Computed values

amorphous InGaZnO4 quenched at 270 K/ps, O atom (of a hydroxyl; neighbours Ga at 1.93 Å (which has 4 O), In at 2.35 Å (6 O); H at 0.975 Å; 0.97 Å from the defect) at interstitial H (charge +1; as a hydroxyl; nearest metals Ga at 2.4 Å, In at 2.6 Å, In at 2.8 Å, Zn at 2.9 Å and Ga at 3.1 Å)
functional: r2SCAN ΔSCF
remark: a learned potential made the glass; without the cell's charged background, about 0.2 eV higher per unit of positive charge
O 1s BE shift vs. mean O BE of the defect-free film: 1.94 eV